Simulation summary

- V<sub>3</sub>W<sub>5</sub> (P4/mmm, No. 123): isotropic Eliashberg theory in r2SCAN isotropic Eliashberg T<sub>c</sub> (r2SCAN) 0.0 K
- Sc12Ni5In (Immm): isotropic Eliashberg theory in r2SCAN isotropic Eliashberg T<sub>c</sub> (r2SCAN) 2.9 K
- Pd3PtIn4 (Im-3m): isotropic Eliashberg theory in r2SCAN isotropic Eliashberg T<sub>c</sub> (r2SCAN) 1.7 K
- SrPd4As2 (Cmmm): isotropic Eliashberg theory in r2SCAN isotropic Eliashberg T<sub>c</sub> (r2SCAN) 2.6 K
- Y6CN2 (C2/m): isotropic Eliashberg theory in r2SCAN isotropic Eliashberg T<sub>c</sub> (r2SCAN) 0.0 K
- B1 zirconium nitride: isotropic Eliashberg theory in r2SCAN isotropic Eliashberg T<sub>c</sub> (r2SCAN) 13.6 K; vs measured: superconducting temperature = 10.7 K (NaCl structure, approximate)
- HfTa<sub>6</sub>Mo<sub>5</sub> (Immm, No. 71): isotropic Eliashberg theory in r2SCAN isotropic Eliashberg T<sub>c</sub> (r2SCAN) 0.9 K
- RuZn<sub>5</sub> (Immm, No. 71): isotropic Eliashberg theory in r2SCAN isotropic Eliashberg T<sub>c</sub> (r2SCAN) 0.0 K
- half-Heusler MgPdSb (F-43m, No. 216): isotropic Eliashberg theory in r2SCAN isotropic Eliashberg T<sub>c</sub> (r2SCAN) 0.0 K
- platinum digermanide (Pnnm, No. 58): isotropic Eliashberg theory in r2SCAN isotropic Eliashberg T<sub>c</sub> (r2SCAN) 0.5 K
- cubic Laves phase LuAl<sub>2</sub> (Fd-3m, No. 227): isotropic Eliashberg theory in r2SCAN isotropic Eliashberg T<sub>c</sub> (r2SCAN) 0.0 K; vs measured: superconducting temperature = 1.02 K (C15 (Cu2Mg type))
- Zr<sub>8</sub>C<sub>4</sub>O<sub>3</sub> (R-3m, No. 166): isotropic Eliashberg theory in r2SCAN isotropic Eliashberg T<sub>c</sub> (r2SCAN) 0.5 K
- Sc4ZrN5 (Immm): isotropic Eliashberg theory in r2SCAN isotropic Eliashberg T<sub>c</sub> (r2SCAN) 0.0 K